{"compound": "Ag4InBi intermetallic", "space_group": "F-43m", "system": "In(Bi)^{0} defect, supercell size: 24 atoms", "method": "HSE06", "computed energy gap between occupied and unoccupied states [eV]": 0.000}
{"compound": "Sc5PdNi4 intermetallic", "space_group": "P4/mmm", "system": "Pd(Sc)^{0} defect (site 1 of 3), supercell size: 40 atoms", "method": "EV93", "D(E) averaged from about 0.4 eV below to about 0.4 eV above EF [states/eV per atom]": 0.688}
{"compound": "zirconium nickel germanide Zr4Ni7Ge6", "space_group": "Im-3m", "system": "Ga(Ge) defect, substitution level 1/12", "method": "HSE06", "remark": "doubtful: it includes the strain energy of another functional's geometry", "substitutional energy [eV]": 0.2}
{"compound": "TiPd intermetallic", "space_group": "P4/mmm", "system": "(110) facet, 21.7 Å slab", "method": "HSE06", "D(E) averaged from about 0.2 eV below to about 0.2 eV above EF [states/eV per atom]": 0.980}
{"compound": "MnFe2Ni2 intermetallic", "space_group": "R-3m", "system": "(0001) facet, 12.0 Å slab", "method": "HSE06", "remark": "doubtful: the cells may be in different spin or electronic states, so their differences needn't come from the stated change", "magnetization M [Bohr magnetons per atom]": 2.4}
{"compound": "Nb2W2Mo intermetallic", "space_group": "Fmm2", "method": "PET-OMat-S (machine-learned potential)", "atomic volume [A^3/atom]": 17}
{"compound": "hafnium copper germanide Hf2CuGe2", "space_group": "C2/m", "system": "(010) facet, 5.7 Å slab", "method": "r2SCAN", "mean nearest-neighbour distance [Å]": 2.567, "film thickness measured between the outermost atomic centers [Å]": 4.513, "minimum interatomic distance [Å]": 2.367}
{"compound": "G-phase MnAl12", "system": "Fe(Mn) defect, substitution level 1/4", "method": "r2SCAN+rVV10", "D(E) averaged from about 0.4 eV below to about 0.4 eV above EF [states/eV per atom]": 0.273}
{"compound": "titanium nickel nitride Ti6Ni2N", "space_group": "C2/m", "system": "(110) facet, 11.4 Å slab", "method": "HISS", "computed electronic band gap [eV]": 0.0}
{"compound": "hafnium niobium carbide Hf2NbC3", "space_group": "P-3m1", "system": "Nb(Hf)^{0} defect, supercell size: 24 atoms", "method": "r2SCAN", "average outward relaxation of the first-neighbor shell around the defect [Å]": -0.025, "largest displacement of a host atom [Å]": 0.027}
{"compound": "Z-phase TaCrN", "space_group": "P4/nmm", "method": "PBEsol", "atomic volume [A^3/atom]": 11}
{"compound": "cubic K2LiAlH6", "system": "Co(Li) defect, substitution level 1/4", "method": "PBEsol", "total spin moment per cell [μ_B]": 2, "largest on-site spin moment [μ_B]": 1.626}